{"formula": "BeCd3TeS3", "sg": "R3m", "xc": "GAM", "wavenumber of the lowest-lying optical phonon at the Brillouin zone centre (negative if imaginary) [1/cm]": 46.74}
{"formula": "Mg3Zn3S2Se4", "sg": "Cm", "case": "+2% uniaxial strain along [010]", "xc": "r2SCAN meta-GGA", "calculated lowest direct band-gap energy E_dir [eV]": 2.583}
{"formula": "bismuth oxysulfide", "sg": "P-3m1, no. 164", "xc": "HSE06 hybrid DFT", "lattice constant a [Å]": 3.953, "length of lattice vector c [Å]": 6.768, "ρ [g/cm^3]": 8.738, "avg. NN distance rNN [Å]": 2.442, "smallest first-neighbour distance of bismuth [Å]": 2.313, "longest Bi bond length in the first coordination shell [Å]": 2.382}
{"formula": "Ca2Ag", "sg": "I4/mmm, no. 139", "xc": "BLYP", "cell volume per atom [Å^3/atom]": 30.9}
{"formula": "Ti2Cu2Si2AsP", "sg": "P4mm", "xc": "DFT (PBEsol)", "cell volume per atom [Å^3/atom]": 13.7}
{"formula": "cobalt monoboride", "sg": "P-6m2, no. 187", "case": "fixed RuB cell", "xc": "PBEsol+SOC", "magnetization M [μB/atom]": 0.16}
{"formula": "BaCa4Cd", "sg": "P4/mmm, no. 123", "case": "+3% (001) biaxial strain, out-of-plane dimension fixed", "xc": "HSE06 hybrid DFT", "mean density of states in a window of roughly ±0.2 eV centred on EF [states/eV per atom]": 0.948, "E_strain [meV/atom]": 8.353, "avg. in-plane stress (+ = tension) [GPa]": 0.969}
{"formula": "HfSnO", "sg": "P3m1, no. 156", "xc": "DFT (PBEsol)", "mean density of states in a window of roughly ±0.2 eV centred on EF [states/eV per atom]": 0.296, "mean carrier speed at the Fermi energy [10⁵ m/s]": 6.922}